First-principles data

## CuRhSnSe4 in Imma
MACE-MPA-0 (machine-learned potential) results
minimum optical phonon frequency ω_min at the Γ point (imaginary modes negative): 48.49 cm^-1

## carbon disulfide (CS2) in Pbcn, under an applied pressure of 1 GPa
HSE06+D3 results
maximum distance from C to its first-shell neighbors: 1.540 Å
(V − V0)/V0: -16.30 %

## oxygen (O) in Cmme
r2SCAN+D3(BJ) results
volume per atom: 12 Å³ per atom

## cerium monosulfide (CeS) in Fm-3m
PBEsol results
mass density: 6.520 g/cc
mean NN distance: 2.799 Å
lattice parameter a: 5.598 Å
mean Ce-site bond distance (CN = 6): 2.799 Å
measured: density 5.9 g/cm³ (cubic, 293 K), a = 5.763 Å (NaCl type)

## LiTbNiSn in F-43m
SCAN0 results
magnetization M: 1.5 μB/atom

## Hf2NbS5Te in Cm, -1% uniaxial strain along [100]
r2SCAN+D3(BJ) results
DOS near EF (about ±0.2 eV): 0.359 states/eV per atom
strain energy: 0.989 meV/atom
stress along the uniaxial loading direction (positive for tension): -1.313 GPa

## SnB2VO6 in R-3, -2.4% axial strain along [0001] at fixed cross-section
OFR2 results
magnetization M: 0.1 μB/atom

## In3PbBi in P21/m
HSE06 results
enthalpy of formation: 0.0 eV/atom

## TaNiTe5 in Cmcm
rVV10 results
GH: 15.10 GPa
Hill-averaged Young's modulus: 39.75 GPa
Hill-averaged Poisson ratio: 0.316

## geikielite (MgTiO3) in R-3, -1.5% uniaxial strain along [0001]
HSE06 results
theoretical bandgap: 5.3 eV
measured: unstrained MgTiO3 (geikielite, R-3): band gap 3.7 eV

## ZnCdHg4Se2Te4 in C2
r²SCAN results
theoretical bandgap: 1.4 eV

## Hf3TiTa4Si4 in Amm2, uniaxial [010] strain of -2%
BEEF-vdW results
volume per atom: 17 Å³ per atom